First-principles data

According to LAK on r²SCAN geometries, an O atom (bonded to 2 In and 1 Zn at 1.94 to 2.18 Å) in amorphous oxide with a metal composition of In:Ga:Zn = 2:1:1 (defect-free quenched configuration #5) (remark: such values missed their lab check; a learned potential made the glass; the sign means little, as η is near 1) has a quadrupole coupling C_Q of ¹⁷O of 4.79 MHz.

According to r²SCAN with semicore states, an O atom (bonded to 3 In and 1 Ga at 2.05 to 2.19 Å) in amorphous oxide with a metal composition of In:Ga:Zn = 10:1:1 (defect-free quenched configuration #3) (remark: such values missed their lab check; a learned potential made the glass) has a quadrupole coupling C_Q of ¹⁷O of -1.18 MHz.

At the r²SCAN level, an O atom (bonded to 4 Ga; to 3 Ga without the defect; 3.13 Å from the defect) at an O vacancy holding two H (charge 0; as two H on metals; the missing O was bonded to 3 Ga; nearest metals Ga at 1.8 Å, Ga at 1.8 Å, Ga at 2.5 Å, Ga at 3.1 Å and Ga at 3.5 Å) in amorphous Ga2O3 (remark: such values missed their lab check; a learned potential made the glass; the sign means little, as η is near 1) shows a quadrupole coupling C_Q of ¹⁷O of -2.26 MHz and a field-gradient asymmetry η of 0.90.

According to LAK on r²SCAN geometries, an O atom (bonded to 4 In at 2.11 to 2.59 Å) (the lower in coupling of 2 such) in In2O3 (amorphous) (defect-free quenched configuration #4) (remark: such values missed their lab check; a learned potential made the glass) has a quadrupole coupling C_Q of ¹⁷O of -3.02 MHz.

According to HSE06 on r²SCAN geometries, an O atom (bonded to 3 In and 1 Zn at 1.98 to 2.38 Å) in amorphous In-Zn-O with In:Zn = 1:1 (defect-free quenched configuration #2) (remark: such values missed their lab check; a learned potential made the glass) has a quadrupole coupling C_Q of ¹⁷O of 3.23 MHz.

At the HSE06 on r²SCAN geometries level, an O atom (bonded to 2 In and 1 Ga; 3.17 Å from the defect) at an O vacancy holding one H (charge -1; as H on metal; the missing O was bonded to 2 In and 1 Zn; nearest metals In at 1.8 Å, In at 1.8 Å, Zn at 2.0 Å, Ga at 3.0 Å and Ga at 3.4 Å) in non-crystalline InGaZnO4 formed by cooling at 3 kelvin per picosecond (remark: such values missed their lab check; a learned potential made the glass; metals trap two of the electrons, and in HSE06 such forms are almost never as stable as charge +1) shows a quadrupole coupling C_Q of ¹⁷O of 4.72 MHz.

At the HSE06 on r²SCAN geometries level, an O atom (bonded to 2 In and 1 Ga at 1.93 to 2.14 Å) in amorphous In-Ga-O with In:Ga = 3:1 (defect-free quenched configuration #4) (remark: such values missed their lab check; a learned potential made the glass) shows a quadrupole coupling C_Q of ¹⁷O of 6.07 MHz.

According to LAK on r²SCAN geometries, an O atom (bonded to 2 In, 1 Ga and 1 Zn; to 1 In, 1 Ga and 1 Zn without the defect; 3.91 Å from the defect) at an O vacancy (charge 0; the missing O was bonded to 2 In and 2 Ga; nearest metals In at 1.9 Å, Ga at 2.2 Å, In at 2.3 Å, Ga at 2.4 Å and In at 2.9 Å) in amorphous In-Ga-Zn oxide (In:Ga:Zn = 3:2:1) (remark: such values missed their lab check; a learned potential made the glass; the sign means little, as η is near 1) has a quadrupole coupling C_Q of ¹⁷O of -2.40 MHz.